{"formula": "ZnTlAlSe2STe", "sg": "P1", "xc": "DFT (r2SCAN)", "energy of formation [eV/atom]": -0.65}
{"formula": "BaScAl", "sg": "P4/nmm", "xc": "SevenNet-l3i5 (machine-learned potential)", "remark": "doubtful: it relaxed to a cell whose proportions differ from the given one's by over 8%", "volume [Å³/atom]": 33.5}